| Formula | System | Method | Remark | s-like net spin within the atom's PAW radius [electrons] |
|---|---|---|---|---|
| low-density a-InGaZnO₄ (ρ = 4.75 g/cm³) | H atom (neighbours Zn at 1.75 Å (which has 3 O), In at 1.98 Å (4 O), In at 2.02 Å (4 O); nearest O at 2.55 and 2.61 Å) at an O vacancy holding one H (charge 0; as H on metal; the missing O was bonded to 3 In; nearest metals In at 1.8 Å, In at 2.0 Å, In at 2.2 Å, Zn at 3.1 Å and Zn at 3.3 Å) | LAK on r²SCAN geometries | a learned potential made the glass; it may ionize in a larger cell; this form is never the stable one in HSE06 | 0.037 |